Simulation summary

(100) C3 Si2 W1 surface (space group Imm2, orthorhombic), 4.6 Å thick layer
functional: DFT-r2SCAN
density of states within about 0.2 eV of the Fermi level: 0.186 states/eV per atom

Ag1 Cd2 Ga1 O4 (space group I4̄2m, tetragonal)
functional: DFT-r2SCAN
density of states within about 0.2 eV of the Fermi level: 0.169 states/eV per atom

L12 MnPd3 (space group Pm-3m)
functional: DFT (LDA)
density of states within about 0.2 eV of the Fermi level: 1.158 states/eV per atom
spin polarisation near the Fermi level: 12.98 %
largest spin moment on one atom: 3.712 μB
observed: MnPd3 (long-period Cu3Au-type superlattice, I4/mmm): ordered moment 4.1 μB (powder, for Mn, neutron diffraction)

(010) Ag5 In2 Sn2 surface (space group P1̄, triclinic), 15.2 Å thick layer
functional: DFT-HSE06
density of states within about 0.2 eV of the Fermi level: 0.324 states/eV per atom

Ge2 Ho1 Ni2 (space group I4/mmm, tetragonal)
functional: DFT-HSE06
remark: not the ground state
density of states within about 0.2 eV of the Fermi level: 0.964 states/eV per atom
spin polarisation near the Fermi level: -74.34 %
largest spin moment on one atom: 3.564 μB

O6 Ru1 Te1 Tl1 (space group P312, trigonal)
functional: DFT-HSE06
density of states within about 0.2 eV of the Fermi level: 0.052 states/eV per atom
spin polarisation near the Fermi level: -46.56 %
largest spin moment on one atom: 1.163 μB

(100) Bi4 Se1 Y5 surface (space group I4/m, tetragonal), 19.4 Å thick layer
functional: vdW-DF-cx
remark: doubtful
density of states within about 0.2 eV of the Fermi level: 0.314 states/eV per atom

Ga1 N1 Ti6, (112̄0)-cut slab, approximately 12 Å thick, indexed in the ordered unit cell, with Hf on the outermost Ti sites
functional: DFT-PBEsol
density of states within about 0.2 eV of the Fermi level: 1.179 states/eV per atom

Ir1 Mg2 Si2 (space group P4/mbm, tetragonal)
functional: DFT-HSE06
density of states within about 0.2 eV of the Fermi level: 0.117 states/eV per atom

(100) Hf3 Mn1 Zr2 surface (space group Cmmm, orthorhombic), 7.3 Å thick layer
functional: DFT (LDA)
density of states within about 0.2 eV of the Fermi level: 1.563 states/eV per atom

C3 Nb3 Ti1 (space group R3m, rhombohedral)
functional: TM
density of states within about 0.2 eV of the Fermi level: 0.550 states/eV per atom

Ni1 Zr3 (space group Cmcm, orthorhombic)
functional: HSEsol
density of states within about 0.2 eV of the Fermi level: 0.829 states/eV per atom

(101) Ga4 Mn2 Sc1 surface (space group I4/mmm, tetragonal), 11.9 Å thick layer
functional: DFT-PBEsol
density of states within about 0.2 eV of the Fermi level: 0.626 states/eV per atom
spin polarisation near the Fermi level: -12.47 %
largest spin moment on one atom: 2.860 μB

Sc1 Zn5 Zr2 (space group I4/mmm, tetragonal)
functional: DFT-HSE06
density of states within about 0.2 eV of the Fermi level: 0.390 states/eV per atom

Ga1 Mn1 Ni3, (110)-cut slab, approximately 8 Å thick, indexed in the ordered unit cell, with Pt on the outermost Ni sites
functional: DFT-PBEsol
remark: doubtful: the cells may differ in a second way, such as a distortion that only some of them made, so their differences needn't come from the stated change
density of states within about 0.2 eV of the Fermi level: 0.735 states/eV per atom
spin polarisation near the Fermi level: -18.18 %
largest spin moment on one atom: 3.762 μB

S3 Se3 Ta1 W2 (space group Cm, monoclinic), free-standing 2D crystal, 1-layer slab
functional: DFT-r2SCAN
density of states within about 0.2 eV of the Fermi level: 0.319 states/eV per atom

(112̄0) C1 Mg1 Ti2 surface (space group R3m, rhombohedral), 6.1 Å thick layer
functional: DFT-r2SCAN
density of states within about 0.2 eV of the Fermi level: 0.766 states/eV per atom

CuZn2Al (space group I4/mmm)
functional: r2SCAN+D4
density of states within about 0.2 eV of the Fermi level: 0.303 states/eV per atom
mean Fermi velocity: 11.20 10⁵ m/s

Au5In2Sb2 (space group P-3m1), (0001) surface, 13.6 Å film
functional: DFT-PBEsol
remark: doubtful
density of states within about 0.2 eV of the Fermi level: 0.437 states/eV per atom

(110) In5 Ni1 Pd4 surface (space group P4/mmm, tetragonal), 9.1 Å thick layer
functional: DFT-PBEsol
density of states within about 0.2 eV of the Fermi level: 0.404 states/eV per atom

(110) Ag1 Mg3 Sr4 surface (space group P4/mmm, tetragonal), 11.4 Å thick layer
functional: DFT-r2SCAN
remark: doubtful
density of states within about 0.2 eV of the Fermi level: 0.950 states/eV per atom

(100) Al2 Ca3 Si2 surface (space group Immm, orthorhombic), 10.2 Å thick layer
functional: DFT-HSE06
density of states within about 0.2 eV of the Fermi level: 0.573 states/eV per atom

Cu2 Gd1 In1, (110)-cut slab, thickness ≈ 9 Å, Hf substituted for the outermost Gd
functional: DFT-r2SCAN
density of states within about 0.2 eV of the Fermi level: 0.558 states/eV per atom
spin polarisation near the Fermi level: 1.38 %
largest spin moment on one atom: 7.130 μB

Ge1 Pt1 Zr1 (space group P6₃mc, hexagonal)
functional: DFT-HSE06
density of states within about 0.2 eV of the Fermi level: 0.203 states/eV per atom

(010) Ru6 Si5 Ti1 surface (space group Cmmm, orthorhombic), 18.7 Å thick layer
functional: DFT-HSE06
density of states within about 0.2 eV of the Fermi level: 0.204 states/eV per atom

AlB2-type YB₂
functional: DFT-r2SCAN
density of states within about 0.2 eV of the Fermi level: 0.287 states/eV per atom
mean Fermi velocity: 6.484 10⁵ m/s

La2 O1 Sn1, (001)-cut slab, approximately 9 Å thick, indexed in the ordered unit cell, with Lu on the outermost La sites
functional: MGGAC
density of states within about 0.2 eV of the Fermi level: 0.224 states/eV per atom

Cu1 P1 Si1 Zr1 (space group P4/nmm, tetragonal)
functional: DFT-r2SCAN
density of states within about 0.2 eV of the Fermi level: 0.151 states/eV per atom

Al1 Co2 Mn1, (110)-cut slab, ~10 Å thick
functional: DFT-r2SCAN
density of states within about 0.2 eV of the Fermi level: 0.531 states/eV per atom
spin polarisation near the Fermi level: -4.87 %
largest spin moment on one atom: 3.477 μB

W6Ag (space group R-3), (10-10) surface, 10.3 Å film
functional: vdW-DF-cx
density of states within about 0.2 eV of the Fermi level: 0.725 states/eV per atom

(101̄0) Pt7 Rh2 surface (space group P3̄1m, trigonal), 4.1 Å thick layer
functional: DFT-r2SCAN
density of states within about 0.2 eV of the Fermi level: 2.327 states/eV per atom

Bi1 Ca2 Pd2 (space group C2/c, monoclinic)
functional: DFT-PBEsol
density of states within about 0.2 eV of the Fermi level: 0.459 states/eV per atom
shear modulus (Hill average): 23.29 GPa
Young's modulus (Hill average): 62.36 GPa
Poisson's ratio (Hill average): 0.339
longitudinal speed of sound in a polycrystal: 3.614 km/s
transverse speed of sound in a polycrystal: 1.784 km/s